Computed values

HSE06 on r2SCAN geometries run on excess Cu atom in non-crystalline TiO2, most stable site in each amorphous cell, cell-averaged (remark: not checked against measurements; a learned potential made the glass) finished: transition level above valence band (+2/+1) = 2.72 eV
DFT-HSE06 run on Ga dangling bond (backed by three N) with Si in place of the Ga near the interface of SiO2 on the polar faces of GaN, at a depth of 0.7 Å in GaN, measured from interface 1 between its Ga face (0001) and SiO2 (remark: one site in one model; this method missed its lab check) finished: isotropic Si-29 hyperfine coupling of the atom with the most spin (charge state +1) = -860.0 MHz
B2GP-PLYP-D3(BJ)//ωB97X-D3(BJ) run on H atom elimination from AlH(NH2)2 upon gas-phase electron capture to leave the Al(NH2)2⁻ anion (remark: not checked against measurements) finished: thermochemical threshold energy at 0 K = 2.69 eV
r2SCAN ΔSCF on r2SCAN+rVV10 geometries run on OH-terminated α-cristobalite SiO2(101) bearing 4.9 single Si–OH groups per square nanometer, O atom (in C6H20GeHfN3O3; bonded to Ge and Hf; accepting an H bond from O) of the adsorbed product of the step Ge-O-H* + Hf(NMe2)4 → Ge-O-Hf(NMe2)3* + HNMe2 (earlier: GeCl4 binds at O-H and loses Cl as HCl, then H2O replaces the grafted group's Cl with OH, releasing HCl (three times)), coverage = 0.61/nm2 (remark: its lab check passed, but had no case like this; the product may have lower forms) finished: core-level O 1s binding energy (from the vacuum level of the adsorbate-free surface, calibrated to one measured line) = 536.30 eV, core-level O 1s binding-energy shift (relative to the substrate's own line) = -1.67 eV, initial-state part of the O 1s shift (relative to the substrate's own line) = -0.66 eV, final-state (screening) part of the O 1s shift (relative to the substrate's own line) = -1.01 eV
transition-state theory on r2SCAN+rVV10 run on clean tungsten (110) surface, reaction Mo(MeCp)(CO)2(NO) → Mo(MeCp)(CO)(NO)* + CO* (Mo(MeCp)(CO)2(NO) = dicarbonyl(methylcyclopentadienyl)(nitrosyl)molybdenum) at a full inhibitor layer of acetic acid (bound by AcOH → C2H3O2* + ½ H2; 7.4 per nm²), less one molecule per cell,, 1.48 nm² surface unit cell, gas-phase pressure of 10 Pa (remark: not checked against measurements; from a constrained structure, not a true saddle; other bonds change too; the inhibitors move aside, over an unknown barrier; the top may be a constrained point on the way into the layer; with estimated vibrations) finished: log10 of the prefactor of the reaction from the adsorbed state in s⁻¹ (250 °C) = 8.9, log10 of the rate constant of the reaction from the adsorbed state in s⁻¹ (250 °C) = -13.7
DD-PBE0 run on O vacancy holding two H in amorphous In-Ga-Zn oxide (In:Ga:Zn = 1:1:2) (remark: a learned potential made the glass; not checked against measurements) finished: standard deviation over sites of the reaction energy per H of filling the vacancy from H2 gas (charge 0 when empty and 0 when filled, Fermi level at the conduction band minimum) = 0.20 eV, standard deviation over sites of the reaction energy per H of filling the vacancy from H2 gas (charge +2 when empty and 0 when filled, Fermi level at the conduction band minimum) = 0.25 eV
r2SCAN+rVV10 on r2SCAN geometries run on excess Cu atom in non-crystalline TiSi2O6, charge q = +2, EF − E_VBM = Eg/2, mean of the per-cell minimum-energy sites (remark: not checked against measurements; a learned potential made the glass) finished: solution energy (against bulk Cu) = 1.36 eV, solution energy (against a free Cu atom) = -2.78 eV
ωB97X-D3(BJ) run on gaseous CoO(OH)2, name: dihydroxooxocobalt finished: shortest Co-O distance (center to ligand) = 1.577 Å, longest Co-O distance (center to ligand) = 1.731 Å, smallest O-Co-O angle = 107 degrees, largest O-Co-O angle = 145 degrees
ωB97X-D3(BJ) run on gaseous ZrFCl2⁻, singlet, anion of: dichlorofluorozirconium (remark: a ground state's spin is unsure) finished: Zr-F distance = 1.930 Å, Zr-Cl distance (center to ligand) = 2.404 Å, Cl-Zr-Cl angle = 128 degrees, Cl-Zr-F angle = 116 degrees
RPBE//rev-vdW-DF2 run on adsorbed NH + adsorbed O → adsorbed OH + adsorbed N over Ru(0001) finished: activation barrier from the separately adsorbed reactants = 1.67 eV
DFT-HSE06 run on N vacancy close to the interface between SiO2 and the underlying Si3N4, a-Si3N4 side, 0.3 Å from interface 2, site with 3 Si nearest neighbors (remark: one site in one model; shallow levels aren't counted) finished: stable charge with the Fermi level at the VBM of amorphous Si3N4 = 1 e, stable charge with the Fermi level at the CBM of amorphous Si3N4 = -1 e
PBE0-D3(BJ)//ωB97X-D3(BJ) run on gas-phase dissociative electron attachment e⁻ + AlH2(OSiMe3) → AlH2 + OSiMe3⁻ (remark: not checked against measurements) finished: thermochemical threshold energy at 0 K = 2.77 eV
BEEF-vdW + harmonic transition-state theory on rescaled rev-vdW-DF2 geometries and vibrations run on N penetration into stepped Mo(321), N at 1.8 at./nm², from its strongest binding site on the surface to its strongest within 2.15 Å below it finished: log10 of the rate constant in s⁻¹ (200 °C) = -13.3, log10 of the rate constant in s⁻¹ (300 °C) = -8.7, log10 of the rate constant in s⁻¹ (400 °C) = -5.5
ωB97M-V//ωB97X-D3(BJ) run on the gas-phase ion-pair formation e⁻ + RuMe(CO) → RuMe⁻ + CO⁺ + e⁻ (remark: not checked against measurements; spin-contaminated) finished: thermochemical threshold energy at 0 K = 15.36 eV
transition-state theory on optB88-vdW//r2SCAN+rVV10 run on OH-terminated amorphous HfO2 (6.7 OH nm⁻²), bis(cyclopentadienyl)dimethylhafnium adsorbed on a full inhibitor layer of (dimethylamino)trimethylsilane (bound by SiMe3(NMe2) + H* → SiC3H9* + C2H7N; 2.5 per nm²), 1.19 nm² supercell (remark: not checked against measurements; one patch of a glass that a learned potential made; with estimated vibrations) finished: Arrhenius activation energy of molecular desorption (250 °C) = 0.90 eV, log10 of the rate constant of molecular desorption in s⁻¹ (150 °C) = 7.0, log10 of the rate constant of molecular desorption in s⁻¹ (250 °C) = 9.1, log10 of the rate constant of molecular desorption in s⁻¹ (350 °C) = 10.5
RPBE on r2SCAN geometries run on silver in place of an tantalum atom in amorphous Ta4N5, averaged over sites (remark: not checked against measurements; a learned potential made the glass) finished: substitution energy (against bulk Ag and bulk Ta) = 2.70 eV
r2SCAN-D4//PBE0-D3(BJ) run on gas-phase reaction SnF3(OH) → SnF2(OH) + F finished: bond dissociation enthalpy at 298 K = 443.9 kJ/mol
DFT (LDA) run on a 5-layer stack of WSe2 in AbA BaB AcA CaC AcA stacking, sites lettered from the bottom, anions in capitals (remark: not checked against measurements) finished: mean electrostatic potential at layer 2's atoms minus layer 1's (from the bottom) = 12.1 mV, mean electrostatic potential at layer 3's atoms minus layer 2's (from the bottom) = -63.0 mV, mean electrostatic potential at layer 4's atoms minus layer 3's (from the bottom) = -1.1 mV, mean electrostatic potential at layer 5's atoms minus layer 4's (from the bottom) = -13.2 mV
r2SCAN on r2SCAN+rVV10 geometries run on t-ZrO2 (001) slab in vacuum (P42/nmc, 6 cation layers), indexed with a = 3.6 Å, b = 3.6 Å, c = 5.2 Å, 1 × (3 O → 2 N) per face per 26 Å² cell (remark: not checked against measurements) finished: energy of the crystal that it was cut from relative to the bulk monoclinic (P21/c) phase = 79.8 meV per cation
RPBE on rescaled PBEsol geometries run on Pt (Fm-3m), free-standing 1.13 nm thick (111) film, 5 atomic layers, 300 K, current along [10-1] (remark: not checked against measurements) finished: ballistic conductance per width (Fermi level shifted by -0.2 eV) = 25.8 G₀/nm, ballistic conductance per width (Fermi level shifted by -0.1 eV) = 28.4 G₀/nm, ballistic conductance per width (Fermi level shifted by +0.1 eV) = 21.9 G₀/nm, ballistic conductance per width (Fermi level shifted by +0.2 eV) = 19.4 G₀/nm
rev-vdW-DF2 run on Bi adatom on a freestanding 2H-WS2 monolayer (remark: not checked against measurements) finished: binding energy of the free neutral atom to the sheet (positive if bound) = 0.34 eV
DFT-r2SCAN run on amorphous InGaZnO4 of low density (4.75 g/cm³), Ga atom (bonded to 4 O; 3.79 Å from the defect) at interstitial H (charge -1; as a hydroxyl; nearest metals Zn at 2.4 Å, Zn at 2.4 Å, Zn at 2.5 Å, Zn at 2.5 Å and Ga at 2.6 Å) (remark: not checked against measurements; a learned potential made the glass; it may ionize in a larger cell; metals trap two of the electrons, and in HSE06 such forms are almost never as stable as charge +1; without the cell's charged background, about 0.2 eV higher per unit of positive charge; with the core hole its sign may differ) finished: initial-state Ga 1s binding-energy shift (relative to its element's mean in the defect-free film) = 0.05 eV, initial-state Ga 1s binding-energy shift (relative to the same atom without the defect) = -0.01 eV
LAK on r2SCAN geometries run on SnO2 (P42/mnm) with Mo on 4.17% of the Sn sites (1.1×10²¹ cm⁻³), periodic array of neutral dopants, at the undoped r2SCAN lattice, no spin-orbit coupling (remark: not checked against measurements) finished: theoretical mean energy of the lowest majority-spin impurity band in the gap (above the valence band edge) = 1.28 eV, theoretical bottom of the lowest majority-spin impurity band in the gap (above the valence band edge) = 1.28 eV, theoretical top of the lowest majority-spin impurity band in the gap (above the valence band edge) = 1.29 eV, filling of the lowest majority-spin impurity band in the gap = 100 %, share on Mo of the lowest majority-spin impurity band in the gap = 76 %, share on Mo's neighbors of the lowest majority-spin impurity band in the gap = 9 %
ωB97X-D3(BJ) run on gaseous NiF2⁺, quartet, cation of: nickel difluoride finished: Ni-F distance (center to ligand) = 1.636 Å, F-Ni-F angle = 180 degrees
DD-PBE0 run on O interstitial in amorphous In-Ga-Zn-O (In:Ga:Zn = 2:3:1), at a site where it rests at charge 0 as a peroxide ion, with O bonded to In at 2.12 Å, In at 2.19 Å, and O bonded to Ga at 2.00 Å, Ga at 2.03 Å (remark: a learned potential made the glass; not checked against measurements, and a related check on crystals missed; a single hole may be bound too weakly; one site in one model) finished: transition level below conduction band (0/-1) = 1.35 eV, transition level below conduction band (-1/-2) = 1.95 eV, transition level above valence band (0/-1) = 2.39 eV, transition level above valence band (-1/-2) = 1.79 eV
PBE0-D3(BJ)//ωB97X-D3(BJ) run on gaseous S(OH)(OEt), name: ethoxo(hydroxo)sulfur (remark: not checked against measurements) finished: vertical ionization energy = 8.75 eV, adiabatic ionization energy = 8.14 eV, adiabatic electron affinity (the anion is rearranged) = 1.23 eV, anion vertical detachment energy (the anion is rearranged) = 2.08 eV
RPBE ΔSCF on r2SCAN+rVV10 geometries run on adsorbate-free Rh(111), Cl atom (bonded to Ti, and to Rh of the surface; one of 2 alike) of intact adsorbed TiCl4, coverage = 1.01/nm2 (remark: not checked against measurements) finished: core-level Cl 2p3/2 binding-energy shift (relative to Cl bonded to Ti in gaseous TiCl4, after adding the adsorbate-free surface's work function) = -2.55 eV
HSE06 on r2SCAN geometries run on amorphous In-Ga-Zn-O (In:Ga:Zn = 4:1:1), In atom (with a share of the trapped electrons; neighbours O at 2.12, 2.25, 2.27 and 2.64 Å; nearest metal In at 3.19 Å; 2.48 Å from the defect) at interstitial H (charge -1; as a hydroxyl; nearest metals In at 2.5 Å, Zn at 2.6 Å, In at 2.7 Å, In at 2.7 Å and In at 3.0 Å) (remark: such values missed their lab check, which had only other elements; a learned potential made the glass; it may ionize in a larger cell; metals trap two of the electrons, and in HSE06 such forms are almost never as stable as charge +1) finished: quadrupole coupling C_Q of ¹¹⁵In = -351 MHz, field-gradient asymmetry η = 0.28
DFT-HSE06 run on Sn-substitutional Mg in freestanding ML 1T-SnSe2 (remark: such sites, shapes and spins missed their lab check) finished: net spin moment (charge 0) = 0.0 μB, distance from the Mg atom to its nearest neighbour, Se (charge 0) = 2.67 Å, Bader charge of the Mg atom (charge 0) = 1.65 e, net spin moment (charge -1) = 1 μB, net spin moment (charge -2) = 0.0 μB, distance from the Mg atom to its nearest neighbour, Se (charge -2) = 2.76 Å
LAK on r2SCAN geometries run on amorphous In-Ga-O with In:Ga = 1:5, H atom (neighbours Ga at 1.58 Å (which has 2 O); nearest O at 2.60 and 2.69 Å) at an O vacancy holding one H (charge 0; as H on metal; the missing O was bonded to 3 Ga; nearest metals Ga at 1.8 Å, Ga at 2.1 Å, Ga at 2.3 Å, Ga at 3.2 Å and Ga at 3.3 Å) (remark: a learned potential made the glass; it may ionize in a larger cell; this form is never the stable one in HSE06) finished: net s spin on the atom (in its PAW sphere) = 0.020 electrons
DFT-r2SCAN run on B-doped wurtzite GaN with B on 8.33% of cation sites, biaxially strained (-3%) (0001) film, single Ga44B4N48 SQS, coherent polarization reversal through the layered hexagonal phase (remark: not checked against measurements) finished: switching barrier = 532.6 meV per formula unit, energy of the reversed state relative to the start, with the dopants left in place = -0.3 meV per formula unit
B3LYP-D4/C-PCM run on aqueous-phase scission of the silicon–tin bond in SiH3-SnH3 (a molecular model for SiGeSn) by HF, explicit solvation by 3 further H2O, 1 mol dm⁻³ etchant, by an associative mechanism (remark: this method missed its lab check; rough, as its top isn't a saddle) finished: Gibbs energy rise at 25 °C (between the two points that set ωB97M-V's barrier) = 85.1 kJ/mol